Simulation summary

Within PBEsol, Ga2ScTaBe2 (space group P-3m1) (under 4 GPa) is found to have a calculated energy gap of 0.0 eV.
Within SevenNet-0 (machine-learned potential), NiPd2CoGe4 (space group Pm) (under uniaxial strain of +1.5% in the [001] direction) (remark: doubtful: it relaxed to a cell whose proportions differ from the given one's by over 8%) is found to have a V/N of 15 A^3/atom.
Within HSE06, GaInSc2S6 (space group P-6m2) is found to have a calculated energy gap of 1.1 eV.
Within HSEsol, BaAgAs (space group P63/mmc) (-1.5% biaxial strain in the (10-10) plane) is found to have a calculated energy gap of 0.6 eV.
NiAs-type BaO (space group P63/mmc) was studied in PBEsol, where its heat of formation equals -2.6 eV atom⁻¹. As measured, BaO (Fm-3m) has a formation enthalpy of -554 kJ/mol, or -2.87 eV/atom (298 K).
Pd3Co (space group P6_3/mmc) was studied in PET-OMat-S (machine-learned potential), where its heat of formation equals 0.0 eV atom⁻¹.
Within PBEsol, cubic SrCl2 is found to have a static dielectric constant of 8. Experimentally, it has a static permittivity of 9.2 (fluorite, 298 K).
BiSbSTe2 (space group R3m) (biaxial ε∥ = -2%, (0001) plane) was studied in PBE+D3(BJ) (remark: without LO-TO splitting), where its ω_max(Γ) equals 214 cm^-1.